{"formula": "CF₃OCF₃ → CF₃OCF₂ + F (gas phase)", "case": "parent molecule: bis(trifluoromethyl) ether", "xc": "CCSD(T)//ωB97X-D3(BJ)", "remark": "not checked against measurements", "bond dissociation energy at 0 K [eV]": 5.40}